r2SCAN gives BiLa3O6 (space group I2_13, cubic) a mean atomic volume of 18.2 A^3/atom.